Relaxed structures from a DFT study of the reaction GeH3* → GeH2* + H* (decomposition of an adsorbed fragment; the group's H moves to a surface Si atom that is three or more bonds from its site, and its Ge atom bonds to a surface Ge atom that is two bonds from its site) at the two atoms of one dimer (Si-GeH3 and Si-H) on otherwise clean Si0.5Ge0.5(001)-2×1, strained to the lattice of Si (−2.0%)

They can include metastable forms and reference structures, such as a clean host or a free molecule. Learned potentials proposed many of the starting structures, and made any amorphous part.

A slab (Ge56H36Si57), relaxed in r2SCAN+rVV10 with the first 64 atoms held:
149
Lattice="15.3748 0 0 0 15.3748 0 0 0 25" pbc="T T F"
H 1.922 0.803 6.033
H 5.766 0.766 6
H 9.609 0.803 6.033
H 13.453 0.766 6
H 1.922 3.04 6.033
H 9.609 3.04 6.033
H 5.766 3.078 6
H 13.453 3.078 6
H 1.922 4.647 6.033
H 5.766 4.647 6.033
H 9.609 4.61 6
H 13.453 4.61 6
H 1.922 6.884 6.033
H 5.766 6.884 6.033
H 9.609 6.921 6
H 13.453 6.921 6
H 1.922 8.453 6
H 5.766 8.453 6
H 9.609 8.453 6
H 13.453 8.491 6.033
H 13.453 10.728 6.033
H 1.922 10.765 6
H 5.766 10.765 6
H 9.609 10.765 6
H 1.922 12.335 6.033
H 5.766 12.335 6.033
H 9.609 12.297 6
H 13.453 12.335 6.033
H 1.922 14.571 6.033
H 5.766 14.571 6.033
H 9.609 14.609 6
H 13.453 14.571 6.033
Si 1.922 1.922 7.018
Ge 5.766 1.922 7.018
Si 9.609 1.922 7.018
Ge 13.453 1.922 7.018
Si 1.922 5.766 7.018
Si 5.766 5.766 7.018
Ge 9.609 5.766 7.018
Ge 13.453 5.766 7.018
Ge 1.922 9.609 7.018
Ge 5.766 9.609 7.018
Ge 9.609 9.609 7.018
Si 13.453 9.609 7.018
Si 1.922 13.453 7.018
Si 5.766 13.453 7.018
Ge 9.609 13.453 7.018
Si 13.453 13.453 7.018
Si 0 1.922 8.424
Ge 3.844 1.922 8.424
Si 7.687 1.922 8.424
Ge 11.531 1.922 8.424
Ge 0 5.766 8.424
Si 3.844 5.766 8.424
Ge 7.687 5.766 8.424
Ge 11.531 5.766 8.424
Ge 0 9.609 8.424
Si 3.844 9.609 8.424
Si 7.687 9.609 8.424
Si 11.531 9.609 8.424
Ge 0 13.453 8.424
Ge 3.844 13.453 8.424
Si 7.687 13.453 8.424
Si 11.531 13.453 8.424
Si 7.694 0.002 9.777
Si 15.345 0.028 9.807
Ge 7.63 3.818 9.843
Si 11.562 3.84 9.826
Ge 15.293 3.813 9.839
Si 3.853 3.87 9.788
Si 0.02 7.688 9.821
Ge 3.886 7.69 9.817
Ge 7.7 7.712 9.844
Ge 11.583 7.717 9.844
Ge 3.844 11.501 9.839
Si 7.67 11.529 9.79
Si 11.525 11.531 9.775
Si 15.338 11.533 9.821
Ge 3.873 0 9.867
Ge 11.58 15.344 9.863
Si 1.887 0.033 11.122
Ge 1.925 3.815 11.144
Si 1.932 7.723 11.13
Si 1.869 11.512 11.134
Si 9.6 11.526 11.103
Si 9.585 15.359 11.139
Ge 9.623 3.794 11.17
Si 9.647 7.71 11.172
Si 13.511 -0.001 11.306
Si 13.396 3.813 11.299
Ge 5.689 3.855 11.328
Ge 13.532 7.709 11.317
Ge 5.786 11.519 11.313
Ge 13.418 11.547 11.267
Ge 5.835 15.373 11.31
Ge 5.791 7.702 11.353
Si 1.924 1.887 12.511
Si 9.591 1.855 12.528
Ge 1.923 5.799 12.519
Ge 9.604 5.774 12.537
Si 1.907 9.619 12.481
Si 9.573 9.629 12.468
Si 9.576 13.44 12.454
Ge 1.897 13.471 12.479
Si 13.43 1.913 12.689
Si 13.503 9.64 12.732
Si 13.479 13.47 12.717
Ge 5.71 1.918 12.804
Ge 13.514 5.728 12.764
Ge 5.792 5.773 12.838
Ge 5.773 13.449 12.811
Ge 5.779 9.622 12.854
Ge 0.041 2.045 14.027
Ge 11.463 9.571 13.986
Si 0.102 9.715 14.016
Si 0.049 13.284 14.043
Ge 11.447 13.627 14.001
Si 3.677 1.778 14.073
Ge 11.456 1.828 14.052
Ge 7.765 2.006 14.134
Si 0.117 5.637 14.121
Ge 11.502 5.81 14.139
Si 3.685 9.509 14.051
Si 7.861 9.694 14.068
Si 7.827 13.328 14.055
Si 3.722 13.615 14.077
Ge 7.828 5.717 14.184
Ge 3.76 5.94 14.178
Si 0.953 7.694 14.799
Ge 2.816 11.566 14.846
Si 8.696 15.336 14.833
Ge 2.819 3.839 14.912
Si 10.513 3.823 14.876
Ge 10.49 11.591 14.874
Ge 0.908 15.324 14.9
Si 10.768 7.735 15.329
Si 8.38 7.763 15.309
Si 0.516 11.5 15.534
Si 0.518 3.837 15.607
Si 3.147 7.794 15.601
Si 8.209 11.527 15.559
Ge 3.284 0.002 15.719
Ge 10.975 0.008 15.714
Ge 8.273 3.829 15.789
H 11.363 7.804 16.694
H 5.993 7.996 17.443
Ge 7.511 7.836 17.517
H 7.829 6.533 18.246
H 8.094 9 18.311

A slab (Ge56H36Si57), relaxed in r2SCAN+rVV10 with the first 64 atoms held:
149
Lattice="15.3748 0 0 0 15.3748 0 0 0 25" pbc="T T F"
H 1.922 0.803 6.033
H 5.766 0.766 6
H 9.609 0.803 6.033
H 13.453 0.766 6
H 1.922 3.04 6.033
H 9.609 3.04 6.033
H 5.766 3.078 6
H 13.453 3.078 6
H 1.922 4.647 6.033
H 5.766 4.647 6.033
H 9.609 4.61 6
H 13.453 4.61 6
H 1.922 6.884 6.033
H 5.766 6.884 6.033
H 9.609 6.921 6
H 13.453 6.921 6
H 1.922 8.453 6
H 5.766 8.453 6
H 9.609 8.453 6
H 13.453 8.491 6.033
H 13.453 10.728 6.033
H 1.922 10.765 6
H 5.766 10.765 6
H 9.609 10.765 6
H 1.922 12.335 6.033
H 5.766 12.335 6.033
H 9.609 12.297 6
H 13.453 12.335 6.033
H 1.922 14.571 6.033
H 5.766 14.571 6.033
H 9.609 14.609 6
H 13.453 14.571 6.033
Si 1.922 1.922 7.018
Ge 5.766 1.922 7.018
Si 9.609 1.922 7.018
Ge 13.453 1.922 7.018
Si 1.922 5.766 7.018
Si 5.766 5.766 7.018
Ge 9.609 5.766 7.018
Ge 13.453 5.766 7.018
Ge 1.922 9.609 7.018
Ge 5.766 9.609 7.018
Ge 9.609 9.609 7.018
Si 13.453 9.609 7.018
Si 1.922 13.453 7.018
Si 5.766 13.453 7.018
Ge 9.609 13.453 7.018
Si 13.453 13.453 7.018
Si 0 1.922 8.424
Ge 3.844 1.922 8.424
Si 7.687 1.922 8.424
Ge 11.531 1.922 8.424
Ge 0 5.766 8.424
Si 3.844 5.766 8.424
Ge 7.687 5.766 8.424
Ge 11.531 5.766 8.424
Ge 0 9.609 8.424
Si 3.844 9.609 8.424
Si 7.687 9.609 8.424
Si 11.531 9.609 8.424
Ge 0 13.453 8.424
Ge 3.844 13.453 8.424
Si 7.687 13.453 8.424
Si 11.531 13.453 8.424
Si 7.666 0 9.79
Si 15.318 0.029 9.814
Ge 7.676 3.816 9.834
Si 11.604 3.845 9.83
Ge 15.33 3.815 9.845
Si 3.893 3.867 9.787
Ge 3.824 7.688 9.818
Ge 7.658 7.714 9.842
Ge 11.544 7.719 9.841
Si 15.343 7.686 9.825
Ge 3.879 11.504 9.834
Si 7.702 11.527 9.771
Si 11.562 11.532 9.778
Si 15.366 11.532 9.816
Ge 11.546 15.342 9.863
Ge 3.833 15.373 9.873
Si 1.849 0.028 11.148
Ge 1.978 3.813 11.144
Si 1.867 7.715 11.145
Si 1.908 11.511 11.119
Si 9.626 11.524 11.085
Ge 9.667 3.804 11.168
Si 9.596 7.723 11.164
Si 9.555 15.348 11.156
Si 13.466 0.007 11.302
Ge 5.749 3.839 11.313
Si 13.443 3.833 11.314
Ge 5.731 7.7 11.335
Ge 13.475 7.712 11.326
Ge 5.838 11.528 11.29
Ge 13.469 11.542 11.277
Ge 5.788 15.366 11.318
Si 1.923 1.895 12.524
Si 9.6 1.864 12.524
Ge 1.918 5.786 12.538
Ge 9.668 5.792 12.519
Si 1.906 9.629 12.47
Si 9.648 9.641 12.459
Ge 1.907 13.447 12.493
Si 9.593 13.411 12.46
Si 13.442 1.922 12.688
Si 13.498 13.482 12.707
Ge 5.721 1.918 12.814
Ge 13.478 5.745 12.794
Ge 5.747 5.765 12.806
Ge 5.751 9.626 12.812
Si 13.48 9.639 12.75
Ge 5.794 13.434 12.814
Ge 0.042 1.869 14.042
Si 0.1 9.547 14.002
Si 7.844 9.619 13.996
Si 3.676 9.707 14.038
Ge 11.451 9.679 14.03
Ge 11.471 13.323 13.985
Ge 7.79 1.775 14.119
Si 3.688 1.998 14.083
Ge 11.474 2.06 14.064
Si 0.093 5.912 14.122
Ge 7.798 5.851 14.116
Si 3.745 13.277 14.079
Si 7.843 13.543 14.074
Si 0.049 13.57 14.071
Ge 3.76 5.636 14.222
Ge 11.453 5.722 14.162
Si 2.802 7.7 14.819
Si 0.949 11.564 14.781
Si 8.782 11.572 14.827
Si 0.954 3.894 14.852
Ge 2.854 15.311 14.883
Ge 10.553 15.362 14.873
Ge 8.777 3.816 14.985
Si 10.886 7.74 15.295
Si 8.494 7.793 15.318
Si 0.575 7.767 15.52
Si 11.072 3.847 15.65
Si 8.267 15.3 15.616
Ge 3.222 11.489 15.666
Ge 11.054 11.527 15.683
Ge 0.475 15.372 15.691
Ge 3.214 3.742 15.755
H 11.401 7.815 16.695
H 5.905 7.921 17.205
Ge 7.418 7.892 17.427
H 7.822 9.156 18.182
H 7.762 6.669 18.273

A slab (Ge56H36Si57), relaxed in r2SCAN+rVV10 with the first 64 atoms held:
149
Lattice="15.3748 0 0 0 15.3748 0 0 0 25" pbc="T T F"
H 1.922 0.803 6.033
H 5.766 0.766 6
H 9.609 0.803 6.033
H 13.453 0.766 6
H 1.922 3.04 6.033
H 9.609 3.04 6.033
H 5.766 3.078 6
H 13.453 3.078 6
H 1.922 4.647 6.033
H 5.766 4.647 6.033
H 9.609 4.61 6
H 13.453 4.61 6
H 1.922 6.884 6.033
H 5.766 6.884 6.033
H 9.609 6.921 6
H 13.453 6.921 6
H 1.922 8.453 6
H 5.766 8.453 6
H 9.609 8.453 6
H 13.453 8.491 6.033
H 13.453 10.728 6.033
H 1.922 10.765 6
H 5.766 10.765 6
H 9.609 10.765 6
H 1.922 12.335 6.033
H 5.766 12.335 6.033
H 9.609 12.297 6
H 13.453 12.335 6.033
H 1.922 14.571 6.033
H 5.766 14.571 6.033
H 9.609 14.609 6
H 13.453 14.571 6.033
Si 1.922 1.922 7.018
Ge 5.766 1.922 7.018
Si 9.609 1.922 7.018
Ge 13.453 1.922 7.018
Si 1.922 5.766 7.018
Si 5.766 5.766 7.018
Ge 9.609 5.766 7.018
Ge 13.453 5.766 7.018
Ge 1.922 9.609 7.018
Ge 5.766 9.609 7.018
Ge 9.609 9.609 7.018
Si 13.453 9.609 7.018
Si 1.922 13.453 7.018
Si 5.766 13.453 7.018
Ge 9.609 13.453 7.018
Si 13.453 13.453 7.018
Si 0 1.922 8.424
Ge 3.844 1.922 8.424
Si 7.687 1.922 8.424
Ge 11.531 1.922 8.424
Ge 0 5.766 8.424
Si 3.844 5.766 8.424
Ge 7.687 5.766 8.424
Ge 11.531 5.766 8.424
Ge 0 9.609 8.424
Si 3.844 9.609 8.424
Si 7.687 9.609 8.424
Si 11.531 9.609 8.424
Ge 0 13.453 8.424
Ge 3.844 13.453 8.424
Si 7.687 13.453 8.424
Si 11.531 13.453 8.424
Si 7.677 0.001 9.8
Si 15.319 0.028 9.81
Ge 15.325 3.822 9.839
Si 3.886 3.875 9.786
Ge 3.832 7.682 9.817
Ge 7.668 7.71 9.846
Ge 11.567 7.703 9.826
Si 15.355 7.687 9.821
Ge 3.864 11.507 9.818
Si 7.694 11.534 9.766
Si 11.581 11.545 9.761
Si 15.372 11.533 9.811
Ge 7.665 3.807 9.859
Si 11.565 3.837 9.866
Ge 11.534 15.339 9.872
Ge 3.843 15.372 9.879
Si 9.643 11.529 11.037
Si 1.85 0.027 11.143
Ge 1.97 3.821 11.142
Si 1.875 7.716 11.143
Si 9.63 7.674 11.136
Si 1.908 11.509 11.118
Si 9.551 15.309 11.196
Si 13.464 0.006 11.294
Ge 9.625 3.818 11.266
Ge 5.728 3.882 11.326
Si 13.436 3.866 11.302
Ge 5.734 7.684 11.333
Ge 13.491 7.725 11.312
Ge 5.811 11.524 11.259
Ge 13.479 11.542 11.264
Ge 5.804 15.366 11.334
Si 9.721 9.628 12.327
Si 1.914 1.897 12.512
Ge 1.906 5.79 12.543
Si 1.923 9.628 12.471
Ge 1.89 13.446 12.49
Si 9.542 13.364 12.5
Si 9.576 1.772 12.641
Si 13.478 1.948 12.646
Ge 9.574 5.826 12.616
Si 13.486 9.645 12.738
Si 13.497 13.476 12.695
Ge 5.678 1.942 12.796
Ge 13.462 5.775 12.795
Ge 5.761 9.628 12.767
Ge 5.761 13.411 12.807
Ge 5.791 5.791 12.865
Si 7.933 9.662 13.743
Ge 0.047 1.889 14.032
Ge 11.548 2.146 14.034
Si 0.105 9.56 13.987
Si 3.704 9.704 14.031
Ge 11.447 9.748 13.974
Ge 11.469 13.294 13.96
Si 3.663 2.006 14.081
Si 0.076 5.939 14.128
Si 3.722 13.264 14.077
Si 7.771 13.261 14.118
Si 0.037 13.577 14.07
Ge 7.679 2.123 14.189
Ge 3.758 5.639 14.213
Ge 11.434 5.866 14.162
Ge 7.788 5.837 14.293
Si 8.426 0.006 14.84
Ge 10.793 0.035 14.834
Si 0.945 3.921 14.845
Si 2.808 7.704 14.813
Si 0.946 11.573 14.778
Ge 2.849 15.308 14.873
Si 10.802 7.87 15.286
Si 8.408 7.982 15.287
Si 8.513 11.324 15.281
Si 10.784 3.944 15.389
Si 0.581 7.792 15.517
Ge 0.467 0.011 15.679
Ge 3.219 11.479 15.664
Ge 10.99 11.518 15.662
Ge 3.201 3.754 15.753
Ge 8.32 3.914 15.777
H 11.516 3.812 16.683
H 11.363 7.948 16.667
H 6.043 9.681 16.783
Ge 7.581 9.688 16.853
H 7.988 9.686 18.333

A slab (Ge56H36Si57), relaxed in r2SCAN+rVV10 with the first 64 atoms held:
149
Lattice="15.3748 0 0 0 15.3748 0 0 0 25" pbc="T T F"
H 1.922 0.803 6.033
H 5.766 0.766 6
H 9.609 0.803 6.033
H 13.453 0.766 6
H 1.922 3.04 6.033
H 9.609 3.04 6.033
H 5.766 3.078 6
H 13.453 3.078 6
H 1.922 4.647 6.033
H 5.766 4.647 6.033
H 9.609 4.61 6
H 13.453 4.61 6
H 1.922 6.884 6.033
H 5.766 6.884 6.033
H 9.609 6.921 6
H 13.453 6.921 6
H 1.922 8.453 6
H 5.766 8.453 6
H 9.609 8.453 6
H 13.453 8.491 6.033
H 13.453 10.728 6.033
H 1.922 10.765 6
H 5.766 10.765 6
H 9.609 10.765 6
H 1.922 12.335 6.033
H 5.766 12.335 6.033
H 9.609 12.297 6
H 13.453 12.335 6.033
H 1.922 14.571 6.033
H 5.766 14.571 6.033
H 9.609 14.609 6
H 13.453 14.571 6.033
Si 1.922 1.922 7.018
Ge 5.766 1.922 7.018
Si 9.609 1.922 7.018
Ge 13.453 1.922 7.018
Si 1.922 5.766 7.018
Si 5.766 5.766 7.018
Ge 9.609 5.766 7.018
Ge 13.453 5.766 7.018
Ge 1.922 9.609 7.018
Ge 5.766 9.609 7.018
Ge 9.609 9.609 7.018
Si 13.453 9.609 7.018
Si 1.922 13.453 7.018
Si 5.766 13.453 7.018
Ge 9.609 13.453 7.018
Si 13.453 13.453 7.018
Si 0 1.922 8.424
Ge 3.844 1.922 8.424
Si 7.687 1.922 8.424
Ge 11.531 1.922 8.424
Ge 0 5.766 8.424
Si 3.844 5.766 8.424
Ge 7.687 5.766 8.424
Ge 11.531 5.766 8.424
Ge 0 9.609 8.424
Si 3.844 9.609 8.424
Si 7.687 9.609 8.424
Si 11.531 9.609 8.424
Ge 0 13.453 8.424
Ge 3.844 13.453 8.424
Si 7.687 13.453 8.424
Si 11.531 13.453 8.424
Si 7.673 -0.001 9.806
Si 15.314 0.024 9.812
Ge 7.662 3.819 9.834
Ge 15.319 3.817 9.844
Si 3.889 3.871 9.79
Si 11.583 3.852 9.841
Ge 3.822 7.684 9.808
Ge 7.669 7.708 9.844
Ge 11.563 7.7 9.83
Si 15.355 7.687 9.818
Ge 3.882 11.509 9.83
Si 7.705 11.533 9.77
Si 11.583 11.545 9.763
Si 15.373 11.534 9.818
Ge 11.522 15.341 9.882
Ge 3.834 15.368 9.877
Si 9.652 11.569 11.047
Si 1.844 0.02 11.146
Ge 1.968 3.811 11.14
Si 1.873 7.717 11.143
Si 9.623 7.704 11.149
Si 1.916 11.509 11.119
Ge 9.635 3.83 11.191
Si 9.537 15.32 11.22
Ge 5.745 3.849 11.326
Si 13.428 3.837 11.314
Ge 5.725 7.706 11.313
Ge 13.492 7.725 11.31
Ge 5.834 11.54 11.284
Ge 13.478 11.547 11.275
Ge 5.79 15.336 11.329
Si 13.46 15.363 11.298
Si 9.732 9.658 12.333
Si 1.916 1.891 12.515
Si 9.595 1.891 12.539
Ge 1.907 5.784 12.531
Si 1.929 9.628 12.472
Ge 1.898 13.443 12.5
Si 9.542 13.377 12.541
Ge 9.607 5.804 12.59
Si 13.46 1.912 12.665
Si 13.491 9.641 12.742
Si 13.469 13.475 12.726
Ge 5.688 1.905 12.793
Ge 5.732 5.792 12.814
Ge 13.487 5.764 12.779
Ge 5.771 9.626 12.776
Ge 5.815 13.417 12.861
Si 7.946 9.671 13.749
Ge 0.044 1.873 14.036
Ge 11.498 1.937 14.03
Si 0.112 9.56 13.986
Si 3.71 9.705 14.035
Ge 11.456 9.718 13.985
Ge 11.456 13.226 14.026
Ge 7.738 1.761 14.111
Si 3.671 1.986 14.077
Ge 11.467 5.835 14.149
Si 0.089 5.932 14.128
Si 3.741 13.264 14.081
Si 0.034 13.575 14.074
Ge 3.741 5.639 14.213
Ge 7.715 5.975 14.234
Si 7.839 13.364 14.19
Si 0.948 3.906 14.839
Si 2.806 7.71 14.815
Si 0.95 11.576 14.78
Ge 2.851 15.295 14.886
Ge 10.527 15.272 14.874
Ge 8.482 3.845 15.081
Si 10.902 3.845 15.312
Si 10.838 7.827 15.291
Si 8.453 8.016 15.321
Si 8.512 11.347 15.274
Si 0.58 7.79 15.518
Si 8.248 15.266 15.567
Ge 0.47 0.003 15.688
Ge 3.206 3.74 15.744
Ge 3.222 11.481 15.665
Ge 10.987 11.453 15.725
H 11.32 3.765 16.74
H 11.402 7.893 16.67
H 6.04 9.643 16.761
Ge 7.574 9.722 16.856
H 7.962 9.672 18.341

A slab (Ge56H36Si57), relaxed in r2SCAN+rVV10 with the first 64 atoms held:
149
Lattice="15.3748 0 0 0 15.3748 0 0 0 25" pbc="T T F"
H 1.922 0.803 6.033
H 5.766 0.766 6
H 9.609 0.803 6.033
H 13.453 0.766 6
H 1.922 3.04 6.033
H 9.609 3.04 6.033
H 5.766 3.078 6
H 13.453 3.078 6
H 1.922 4.647 6.033
H 5.766 4.647 6.033
H 9.609 4.61 6
H 13.453 4.61 6
H 1.922 6.884 6.033
H 5.766 6.884 6.033
H 9.609 6.922 6
H 13.453 6.922 6
H 1.922 8.453 6
H 5.766 8.453 6
H 9.609 8.453 6
H 13.453 8.491 6.033
H 13.453 10.728 6.033
H 1.922 10.765 6
H 5.766 10.765 6
H 9.609 10.765 6
H 1.922 12.335 6.033
H 5.766 12.335 6.033
H 9.609 12.297 6
H 13.453 12.335 6.033
H 1.922 14.571 6.033
H 5.766 14.571 6.033
H 9.609 14.609 6
H 13.453 14.571 6.033
Si 1.922 1.922 7.018
Ge 5.766 1.922 7.018
Si 9.609 1.922 7.018
Ge 13.453 1.922 7.018
Si 1.922 5.766 7.018
Si 5.766 5.766 7.018
Ge 9.609 5.766 7.018
Ge 13.453 5.766 7.018
Ge 1.922 9.609 7.018
Ge 5.766 9.609 7.018
Ge 9.609 9.609 7.018
Si 13.453 9.609 7.018
Si 1.922 13.453 7.018
Si 5.766 13.453 7.018
Ge 9.609 13.453 7.018
Si 13.453 13.453 7.018
Si 0 1.922 8.424
Ge 3.844 1.922 8.424
Si 7.687 1.922 8.424
Ge 11.531 1.922 8.424
Ge 0 5.766 8.424
Si 3.844 5.766 8.424
Ge 7.687 5.766 8.424
Ge 11.531 5.766 8.424
Ge 0 9.609 8.424
Si 3.844 9.609 8.424
Si 7.687 9.609 8.424
Si 11.531 9.609 8.424
Ge 0 13.453 8.424
Ge 3.844 13.453 8.424
Si 7.687 13.453 8.424
Si 11.531 13.453 8.424
Si 7.668 0.003 9.802
Si 15.313 0.029 9.816
Ge 7.669 3.814 9.827
Si 11.624 3.831 9.806
Ge 15.341 3.814 9.843
Si 3.889 3.86 9.778
Ge 3.823 7.695 9.809
Ge 7.664 7.717 9.84
Ge 11.564 7.735 9.825
Si 15.353 7.69 9.821
Ge 3.881 11.5 9.844
Si 7.699 11.525 9.783
Si 11.537 11.524 9.799
Si 15.353 11.531 9.822
Ge 3.838 0.001 9.882
Ge 11.524 15.35 9.879
Si 1.845 0.026 11.147
Ge 1.985 3.812 11.147
Ge 9.687 3.763 11.111
Si 1.874 7.714 11.144
Si 9.622 7.763 11.134
Si 1.9 11.511 11.118
Si 9.601 11.505 11.135
Si 9.537 0.002 11.205
Ge 5.795 -0.001 11.34
Si 13.456 0.004 11.304
Ge 5.733 3.816 11.297
Si 13.451 3.822 11.299
Ge 5.725 7.714 11.318
Ge 13.488 7.726 11.314
Ge 5.843 11.515 11.314
Ge 13.452 11.538 11.291
Ge 9.767 5.785 12.352
Si 1.913 1.892 12.524
Ge 1.95 5.787 12.542
Si 1.893 9.628 12.467
Si 9.584 9.613 12.544
Ge 1.899 13.445 12.495
Si 9.577 13.418 12.48
Si 9.533 1.915 12.58
Si 13.435 1.922 12.688
Ge 13.535 5.745 12.748
Ge 5.742 5.763 12.735
Si 13.482 13.482 12.719
Ge 5.759 9.607 12.848
Si 13.457 9.633 12.77
Ge 5.787 13.432 12.826
Ge 5.733 1.925 12.851
Ge 7.897 5.77 13.785
Ge 0.034 1.864 14.046
Ge 11.45 1.995 14.044
Ge 11.494 5.788 14.047
Si 0.09 9.54 14.005
Si 3.663 9.701 14.03
Ge 11.456 13.312 14.01
Si 3.678 1.992 14.079
Si 0.118 5.911 14.116
Ge 11.421 9.658 14.069
Si 3.734 13.272 14.084
Si 7.834 13.517 14.092
Si 0.04 13.567 14.074
Ge 7.772 1.89 14.24
Ge 3.802 5.634 14.227
Si 7.79 9.52 14.167
Si 0.963 3.888 14.845
Si 2.809 7.688 14.814
Si 0.939 11.559 14.782
Si 8.747 11.526 14.884
Ge 2.847 15.308 14.889
Ge 10.497 15.334 14.9
Si 10.829 3.908 15.316
Si 8.456 7.516 15.304
Si 10.839 7.692 15.286
Ge 8.401 4.032 15.407
Si 0.582 7.761 15.523
Si 8.231 15.306 15.627
Ge 3.221 3.738 15.749
Ge 3.21 11.48 15.664
Ge 11.031 11.518 15.701
Ge 0.466 15.368 15.693
H 11.456 3.877 16.668
H 11.384 7.685 16.675
H 6.145 5.88 16.988
Ge 7.683 5.883 16.97
H 8.182 5.93 18.422

A slab (Ge56H36Si57), relaxed in r2SCAN+rVV10 with the first 64 atoms held:
149
Lattice="15.3748 0 0 0 15.3748 0 0 0 25" pbc="T T F"
H 1.922 0.803 6.033
H 5.766 0.766 6
H 9.609 0.803 6.033
H 13.453 0.766 6
H 1.922 3.04 6.033
H 9.609 3.04 6.033
H 5.766 3.078 6
H 13.453 3.078 6
H 1.922 4.647 6.033
H 5.766 4.647 6.033
H 9.609 4.61 6
H 13.453 4.61 6
H 1.922 6.884 6.033
H 5.766 6.884 6.033
H 9.609 6.922 6
H 13.453 6.922 6
H 1.922 8.453 6
H 5.766 8.453 6
H 9.609 8.453 6
H 13.453 8.491 6.033
H 13.453 10.728 6.033
H 1.922 10.765 6
H 5.766 10.765 6
H 9.609 10.765 6
H 1.922 12.335 6.033
H 5.766 12.335 6.033
H 9.609 12.297 6
H 13.453 12.335 6.033
H 1.922 14.571 6.033
H 5.766 14.571 6.033
H 9.609 14.609 6
H 13.453 14.571 6.033
Si 1.922 1.922 7.018
Ge 5.766 1.922 7.018
Si 9.609 1.922 7.018
Ge 13.453 1.922 7.018
Si 1.922 5.766 7.018
Si 5.766 5.766 7.018
Ge 9.609 5.766 7.018
Ge 13.453 5.766 7.018
Ge 1.922 9.609 7.018
Ge 5.766 9.609 7.018
Ge 9.609 9.609 7.018
Si 13.453 9.609 7.018
Si 1.922 13.453 7.018
Si 5.766 13.453 7.018
Ge 9.609 13.453 7.018
Si 13.453 13.453 7.018
Si 0 1.922 8.424
Ge 3.844 1.922 8.424
Si 7.687 1.922 8.424
Ge 11.531 1.922 8.424
Ge 0 5.766 8.424
Si 3.844 5.766 8.424
Ge 7.687 5.766 8.424
Ge 11.531 5.766 8.424
Ge 0 9.609 8.424
Si 3.844 9.609 8.424
Si 7.687 9.609 8.424
Si 11.531 9.609 8.424
Ge 0 13.453 8.424
Ge 3.844 13.453 8.424
Si 7.687 13.453 8.424
Si 11.531 13.453 8.424
Si 15.314 0.029 9.815
Ge 7.673 3.818 9.842
Ge 15.317 3.817 9.85
Si 3.895 3.871 9.796
Si 11.581 3.853 9.848
Ge 3.825 7.682 9.812
Ge 7.66 7.711 9.838
Ge 11.561 7.704 9.827
Si 15.354 7.683 9.821
Si 0.001 11.535 9.814
Ge 3.879 11.509 9.829
Si 7.699 11.531 9.766
Si 11.577 11.544 9.76
Si 7.666 15.373 9.799
Ge 11.527 15.338 9.874
Ge 3.838 15.37 9.881
Si 9.644 11.563 11.044
Si 1.845 0.03 11.147
Ge 1.971 3.814 11.143
Si 1.874 7.716 11.144
Si 9.616 7.688 11.131
Si 1.914 11.513 11.12
Ge 9.643 3.828 11.213
Si 9.54 15.332 11.192
Si 13.457 0.011 11.302
Ge 5.753 3.847 11.334
Si 13.426 3.837 11.325
Ge 5.728 7.686 11.323
Ge 13.488 7.698 11.313
Ge 5.832 11.543 11.284
Ge 13.475 11.551 11.264
Ge 5.794 15.355 11.338
Si 9.707 9.642 12.317
Si 1.915 1.897 12.524
Si 9.582 1.865 12.541
Ge 1.906 5.786 12.536
Si 1.93 9.629 12.47
Ge 1.898 13.449 12.495
Si 9.523 13.387 12.502
Ge 9.602 5.825 12.596
Si 13.426 1.922 12.699
Si 13.531 9.635 12.71
Si 13.496 13.481 12.704
Ge 5.713 1.916 12.824
Ge 5.757 5.778 12.84
Ge 13.456 5.75 12.812
Ge 5.756 9.621 12.764
Ge 5.805 13.426 12.853
Si 7.924 9.644 13.748
Ge 11.484 9.588 13.916
Ge 0.033 1.872 14.042
Si 0.122 9.548 13.996
Si 3.705 9.703 14.037
Ge 11.447 13.407 13.952
Ge 7.777 1.78 14.139
Si 3.677 1.995 14.086
Ge 11.457 2.068 14.081
Si 0.084 5.919 14.125
Si 3.736 13.275 14.078
Si 0.042 13.574 14.077
Ge 3.746 5.634 14.217
Ge 11.423 5.74 14.194
Si 7.834 13.434 14.175
Ge 7.746 5.921 14.275
Si 2.806 7.702 14.817
Si 0.954 11.569 14.78
Ge 10.497 0.02 14.916
Si 0.945 3.897 14.851
Ge 2.846 15.307 14.887
Ge 8.748 3.835 15.031
Si 10.846 7.772 15.299
Si 8.463 8 15.319
Si 8.381 11.369 15.252
Ge 10.809 11.473 15.27
Si 0.58 7.773 15.522
Si 8.223 15.282 15.631
Ge 0.466 0.003 15.692
Si 11.049 3.853 15.664
Ge 3.226 11.486 15.662
Ge 3.203 3.743 15.755
H 11.41 7.925 16.672
H 11.438 11.477 16.67
H 6.129 9.659 16.943
Ge 7.664 9.698 16.9
H 8.187 9.727 18.341
